| Crystal | Functional | Remark | Minimum thermal conductivity κ_min at 300 K from the Cahill model [W m⁻¹ K⁻¹] | High-temperature k_min from the Cahill model [W m⁻¹ K⁻¹] | Longitudinal sound velocity [km/s] | Transverse sound speed c_T [km/s] |
|---|---|---|---|---|---|---|
| amorphous Sb39Ge28Se33 | r²SCAN+rVV10 | a learned potential made the glass; its conductivities tend to be high | 0.34 | 0.35 | 2.76 | 1.55 |
| glassy arsenic-antimony-phosphorus-selenium (17 at.% As, 23 at.% Sb, 9 at.% P and 51 at.% Se) | r²SCAN+rVV10 | a learned potential made the glass; its conductivities tend to be high | 0.29 | 0.29 | 2.37 | 1.28 |
| glassy arsenic-tellurium (14 at.% As and 86 at.% Te) | r²SCAN+rVV10 | a learned potential made the glass; its conductivities tend to be high | 0.22 | 0.23 | 2.11 | 1.15 |
| glassy Ta₁₂.₂Ti₁₀.₃Zr₈.₈O₆₈.₇ | r²SCAN+rVV10 | a learned potential made the glass | 0.96 | 1.1 | 5.04 | 2.66 |
| glassy Si₂₆.₃Ca₁₄.₈O₄₁.₈N₁₇.₁ | r²SCAN+rVV10 | a learned potential made the glass | 1.1 | 1.3 | 6.48 | 3.56 |
| glassy germanium-tellurium-selenium (34 at.% Ge, 23 at.% Te and 43 at.% Se) | r²SCAN+rVV10 | a learned potential made the glass; its conductivities tend to be high | 0.27 | 0.27 | 2.30 | 1.26 |
| glassy phosphorus-tellurium-selenium (5 at.% P, 49 at.% Te and 46 at.% Se) | r²SCAN+rVV10 | a learned potential made the glass; its conductivities tend to be high | 0.23 | 0.24 | 2.12 | 1.12 |
| amorphous Si61Y39 oxynitride with 29% N | r²SCAN+rVV10 | a learned potential made the glass | 1.1 | 1.3 | 6.34 | 3.38 |
| glassy Sn₁₅.₈Al₁₀.₈Si₅In₄.₃O₆₄.₂ | r²SCAN+rVV10 | a learned potential made the glass | 1.1 | 1.2 | 5.74 | 3.00 |
| glassy Hf₂₂.₄Al₁₀.₂Zr₂.₅O₆₅ | r²SCAN+rVV10 | a learned potential made the glass | 1.0 | 1.2 | 5.18 | 2.79 |
| amorphous Hf42Ti31Al15Zr12 oxide | r²SCAN+rVV10 | a learned potential made the glass | 1.0 | 1.2 | 5.34 | 2.84 |
| glassy germanium-antimony-tellurium (7 at.% Ge, 27 at.% Sb and 66 at.% Te) | r²SCAN+rVV10 | a learned potential made the glass; its conductivities tend to be high | 0.23 | 0.23 | 2.18 | 1.14 |